Calculated properties

| formula | symmetry | method | lowest ω_opt(Γ) (< 0 if imaginary) [cm-1] |
|---|---|---|---|
| Ag5Cl4Br | C2/m | MACE-MPA-0 (machine-learned potential) | 27.36 |